Calculated properties

SrBi2O6 (strontium bismuth oxide) in P-31m, no. 162 was studied in HSE06 with spin-orbit coupling, where its calculated energy gap equals 2.79 eV. Experimentally, it has an optical gap of 1.93 eV (diffuse reflectance).

Within HSE06+D3, Cd9Sb4As2 in C2/m, no. 12 is found to have a calculated energy gap of 0.00 eV.

Within GGA-PBEsol, Ti3V2N5 (titanium vanadium nitride) in P63/mmc, no. 194 is found to have a calculated energy gap of 0.00 eV.

ZrVTe4 in I4/mmm was studied in r2SCAN+rVV10, where its calculated energy gap equals 0.00 eV.

LiScGeS4 in P4122, no. 91 was studied in HSE, where its calculated energy gap equals 2.00 eV.

Within r²SCAN, Cu2Hf2O5 (copper hafnium oxide) in P-1, no. 2 is found to have a calculated energy gap of 2.64 eV.

B3 BeTe was studied in HSE, where its calculated energy gap equals 2.67 eV. Measurements on BeTe (F-43m) find a band gap of 2.8 eV.

Within HSE, Cs2MnI2Cl4 in I4/mmm, no. 139 is found to have a calculated energy gap of 1.01 eV.